At the DFT (PBEsol) level, CaThF6 (Fm-3m) (remark: doubtful) shows a harmonic mean of the directional hole effective masses of 1.923 m₀.
At the hybrid DFT (HSE06) level, Ca2Mg2SiGe5 (Pm, No. 6) shows a computed energy gap of 0.0 eV.
According to MACE-MPA-0 (machine-learned potential), Cr4Ga (I4/m, No. 87) has a Hill-averaged shear modulus GH of 110.3 GPa, a polycrystalline Young's modulus (Hill) of 271.0 GPa, a stiffness matrix element C11 of 297.4 GPa, a stiffness matrix element C12 of 90.80 GPa, a stiffness matrix element C13 of 101.1 GPa and a stiffness matrix element C33 of 320.2 GPa.
According to hybrid DFT (HSE06), Cu2B2S3Se (C2) (-2% biaxial strain in the (001) plane) has a computed energy gap of 2.5 eV.
According to AFQMC, AlN (F-43m, No. 216) has an atomisation energy per atom of 5.801 eV/atom. Experiment gives AlN (P63mc) a cohesive energy of 5.76 eV per atom (heats of formation).
According to DFT (r2SCAN), Ca2ScBiO6 (R-3, No. 148) has a stiffness matrix element C13 of 77.77 GPa, a stiffness matrix element C33 of 155.1 GPa, a stiffness matrix element C44 of 70.75 GPa, a polycrystalline Poisson's ratio ν (Hill average) of 0.272, a polycrystalline longitudinal sound velocity of 6.424 km s⁻¹ and an aggregate shear-wave velocity VS of 3.598 km s⁻¹.
At the MN15-L level, BaSrTe2 (R3m, No. 160) shows a computed direct band gap of 2.055 eV.
According to DFT (LDA), Mg2LiNi (P4/mmm, No. 123) (keeping the Mg2PdNi lattice) has a N(E) within ~0.2 eV of EF of 0.435 states/eV per atom and a highest spin moment of any atom of 0.000 μB.